[r²SCAN] TiNbAl (space group P6₃/mmc, no. 194): principal component of the electric field gradient at the titanium site = 2.85 ×10²¹ V/m², η of the EFG at Ti = 0.00, unsigned quadrupole coupling constant (QCC) of Ti = 17.0 MHz, Ti NQR frequency ν_NQR (highest line) = 3.65 MHz, principal component of the electric field gradient at the niobium site = 3.35 ×10²¹ V/m², η of the EFG at Nb = 0.00
[r²SCAN+rVV10] InHf4Te8 (space group R-3m): principal component of the electric field gradient at the indium site = -1.59 ×10²¹ V/m², η of the EFG at In = 0.00, unsigned quadrupole coupling constant (QCC) of In = 29.6 MHz, In NQR frequency ν_NQR (highest line) = 4.93 MHz
[r²SCAN+rVV10] SrTe₂ (space group Pnma, no. 62): principal component of the electric field gradient at the strontium site = 1.02 ×10²¹ V/m², η of the EFG at Sr = 0.72, unsigned quadrupole coupling constant (QCC) of Sr = 7.53 MHz, Sr NQR frequency ν_NQR (highest line) = 1.20 MHz
[r²SCAN] Mg₆PdIn (space group P4/mmm, no. 123): principal component of the electric field gradient at the palladium site = -0.59 ×10²¹ V/m², η of the EFG at Pd = 0.00, unsigned quadrupole coupling constant (QCC) of Pd = 9.41 MHz, Pd NQR frequency ν_NQR (highest line) = 2.82 MHz, principal component of the electric field gradient at the indium site = 3.60 ×10²¹ V/m², η of the EFG at In = 0.00
[r²SCAN+rVV10] LiCO₂Br (space group Pmmn, no. 59): principal component of the electric field gradient at the lithium site = -0.087 ×10²¹ V/m², η of the EFG at Li = 0.66, unsigned quadrupole coupling constant (QCC) of Li = 0.085 MHz, Li NQR frequency ν_NQR (highest line) = 0.045 MHz, principal component of the electric field gradient at the carbon site = -3.67 ×10²¹ V/m², η of the EFG at C = 0.11
[r²SCAN] MoRhPd (space group I4mm, no. 107): principal component of the electric field gradient at the molybdenum site = -0.31 ×10²¹ V/m², η of the EFG at Mo = 0.00, unsigned quadrupole coupling constant (QCC) of Mo = 0.163 MHz, Mo NQR frequency ν_NQR (highest line) = 0.049 MHz, principal component of the electric field gradient at the rhodium site = 4.04 ×10²¹ V/m², η of the EFG at Rh = 0.00
[r²SCAN] Zr₆RhS₂ (space group Pnnm, no. 58): principal component of the electric field gradient at the rhodium site = 17.7 ×10²¹ V/m², η of the EFG at Rh = 0.24
[r²SCAN+U] double perovskite Ca₂FeOsO₆: principal component of the electric field gradient at the calcium site = -2.19 ×10²¹ V/m², η of the EFG at Ca = 0.15, unsigned quadrupole coupling constant (QCC) of Ca = 2.16 MHz, Ca NQR frequency ν_NQR (highest line) = 0.461 MHz, principal component of the electric field gradient at the iron site = -0.96 ×10²¹ V/m², η of the EFG at Fe = 0.29
[r²SCAN] Cs₂Tl₃NpO₆ (space group C2/m, no. 12): principal component of the electric field gradient at the cesium site = 9.46 ×10²¹ V/m², η of the EFG at Cs = 0.11, unsigned quadrupole coupling constant (QCC) of Cs = 0.785 MHz, Cs NQR frequency ν_NQR (highest line) = 0.168 MHz, principal component of the electric field gradient at the neptunium site = -35.2 ×10²¹ V/m², η of the EFG at Np = 0.23
[r²SCAN] Ca2Cu4GeSi (space group P-3m1): principal component of the electric field gradient at the calcium site = -1.87 ×10²¹ V/m², η of the EFG at Ca = 0.00, unsigned quadrupole coupling constant (QCC) of Ca = 1.84 MHz, Ca NQR frequency ν_NQR (highest line) = 0.394 MHz, principal component of the electric field gradient at the germanium site = 5.12 ×10²¹ V/m², η of the EFG at Ge = 0.00
[r²SCAN] V₂Mo₄Ge₃C₃ (space group C2/c, no. 15): principal component of the electric field gradient at the vanadium site = 0.73 ×10²¹ V/m², η of the EFG at V = 0.13, unsigned quadrupole coupling constant (QCC) of V = 0.924 MHz, V NQR frequency ν_NQR (highest line) = 0.198 MHz
[r²SCAN+rVV10] Tl₂CaMgBr₆ (space group R-3, no. 148): principal component of the electric field gradient at the thallium site = 6.66 ×10²¹ V/m², η of the EFG at Tl = 0.00, principal component of the electric field gradient at the calcium site = 0.73 ×10²¹ V/m², η of the EFG at Ca = 0.00, unsigned quadrupole coupling constant (QCC) of Ca = 0.725 MHz, Ca NQR frequency ν_NQR (highest line) = 0.155 MHz
[r²SCAN] Ba₂BiScO₅ (space group Cmc2₁, no. 36): principal component of the electric field gradient at the bismuth site = -13.5 ×10²¹ V/m², η of the EFG at Bi = 0.99, unsigned quadrupole coupling constant (QCC) of Bi = 138 MHz, Bi NQR frequency ν_NQR (highest line) = 21.1 MHz, principal component of the electric field gradient at the scandium site = -1.54 ×10²¹ V/m², η of the EFG at Sc = 0.41
[r²SCAN] La₂Ni₂InAl (space group Cm, no. 8): principal component of the electric field gradient at the indium site = -7.88 ×10²¹ V/m², η of the EFG at In = 0.58, unsigned quadrupole coupling constant (QCC) of In = 147 MHz, In NQR frequency ν_NQR (highest line) = 23.8 MHz, principal component of the electric field gradient at the aluminum site = 2.53 ×10²¹ V/m², η of the EFG at Al = 0.74
[r²SCAN] ordered PdSn₀.₂₅Ge₀.₇₅ (space group Pm, no. 6): principal component of the electric field gradient at the tin site = -9.75 ×10²¹ V/m², η of the EFG at Sn = 0.03
[r²SCAN] silver tetrathioarsenate (space group Pmn2₁, no. 31): principal component of the electric field gradient at the arsenic site = -0.33 ×10²¹ V/m², η of the EFG at As = 0.24, unsigned quadrupole coupling constant (QCC) of As = 2.51 MHz, As NQR frequency ν_NQR (highest line) = 1.27 MHz